Al4Mn, (110) thin film, thickness ≈ 9 Å, indexed as {210} in the underlying cubic cell, In substituted for the outermost Al by optPBE-vdW -> calculated E_gap 0.00 eV
CdAg2SiS2Se2 (No. 5), Ca_Ag center, 1 out of 8 by PBEsol -> substitution energy E_sub -2.12 eV
SnZn8Au6 (No. 148), N_i⁰ center, supercell size: 30 atoms, reference: pure elements by GAM (remark: doubtful: it includes the strain energy of another functional's geometry) -> formation energy E_f 1.54 eV
CeSb(001) surface (No. 225), 9.4-Å-thick slab by PBEsol -> surface formation energy 0.69 J m⁻²
AuNi(101) surface (No. 129), 10.4-Å-thick slab by PBEsol+DMFT -> largest paramagnetic-state d-shell local moment at long times 0.793 Bohr magnetons, max. d-shell μ_inst 1.039 Bohr magnetons, quasiparticle mass enhancement 2.935
Cu2PdPt, (110) thin film, roughly 8 Å in thickness, outermost Cu sites occupied by Mg by r2SCAN -> density of electronic states g(E) within roughly 0.2 eV on either side of the Fermi level 0.340 states/eV per atom
Sn3AgAu3 (No. 148) by r2SCAN -> density of electronic states g(E) within roughly 0.4 eV on either side of the Fermi level 0.338 states/eV per atom
SrCa2Zn2Ga2 (R-3m) by HSE06 (remark: doubtful) -> density of electronic states g(E) within roughly 0.4 eV on either side of the Fermi level 0.289 states/eV per atom
RbCl2F(010) surface (No. 8), 11.5-Å-thick slab by LDA (remark: doubtful: it includes the strain energy of another functional's geometry) -> surface formation energy 0.15 J m⁻²
Na2LiRhH6 (Fm-3m), (110) surface, 7.6 Å film by r2SCAN -> surface formation energy 0.63 J m⁻²
CsCl-type ZnSc(110) surface, 14.0-Å-thick slab by r2SCAN+rVV10 -> work function φ 4.00 eV
Pb2CrHf6 (No. 189) by PBEsol+DMFT -> largest paramagnetic-state d-shell local moment at long times 0.172 Bohr magnetons, max. d-shell μ_inst 1.979 Bohr magnetons, quasiparticle mass enhancement 1.040
CuCaO2 (No. 123), N_O center, 1 out of 16 by HSE06 -> density of electronic states g(E) within roughly 0.4 eV on either side of the Fermi level 0.184 states/eV per atom
SnPb3S4(10-10) surface (No. 166), 3.6-Å-thick slab by PBEsol -> surface formation energy 0.48 J m⁻²
W4Ta(100) surface (No. 87), 7.1-Å-thick slab by r2SCAN+SOC (remark: doubtful: it includes the strain energy of another functional's geometry) -> surface formation energy 3.89 J m⁻²
Ga2In2S3Te (No. 6), Te_In⁰ center (6-fold site), supercell size: 32 atoms, reference: pure elements by PBEsol (remark: doubtful: it relaxed to a cell whose proportions differ from the given one's by over 8%) -> formation energy E_f 1.60 eV
ordered Ta0.5Nb0.5Mo(110) surface (No. 123), 9.0-Å-thick slab by LDA (remark: doubtful: it includes the strain energy of another functional's geometry) -> surface formation energy 3.01 J m⁻²
Ga2LaGe2(11-20) surface (No. 164), 4.4-Å-thick slab by HSE06 (remark: doubtful) -> density of electronic states g(E) within roughly 0.2 eV on either side of the Fermi level 0.281 states/eV per atom
AlLa2Si (No. 26) by r2SCAN+rVV10+SOC -> calculated E_gap 0.00 eV
TaZr2Hf3N6 (No. 156), Ta_Hf⁰ center (site 3 of 3), periodic cell with 48 atoms by PBEsol -> density of electronic states g(E) within roughly 0.4 eV on either side of the Fermi level 0.283 states/eV per atom
KCuO2, (100) film, about 9 Å thick by PBEsol -> calculated smallest valence-to-conduction band gap at the same k-point 0.761 eV
Ti12CuNi3 (I4/mmm) by PET-OMat-S (machine-learned potential) -> K0 122 GPa
Al2Ru3B2 (No. 65), Ga_Al center, 1 out of 10 by r2SCAN -> density of electronic states g(E) within roughly 0.4 eV on either side of the Fermi level 0.390 states/eV per atom
BiAlO4(100) surface (No. 65), 13.0-Å-thick slab by HISS+SOC -> work function φ 8.29 eV